First-principles data

Q: What does r2SCAN+rVV10 give for the reaction C2H2(g) → C2H2* (addition to dangling bonds; one C atom bonds to each site) at two top atoms that surface each other across a trough (bare Si and bare Si) on otherwise hydrogen-terminated Si(110) surface (slab model with a 1.25 nm² lateral cell) (remark: not checked against measurements)?
A: The energy of adsorption before reaction, with negative values for bound states is -0.15 eV and the E(product) − E(separated reactants) is -3.00 eV.

Task: estimate the DD-r2SCAN result for the Ir_In defect in zinc blende InP (F-43m, cubic) (total magnetization (μB): 2 for q = 0, 3 for q = -1) (remark: the spin is unsure; from an extrapolated curve; such barriers missed their lab check, and real ones can be far lower).
Answer: classical hole-capture energy barrier from the crossing of the configuration-coordinate curves, initial charge -1 1.37 eV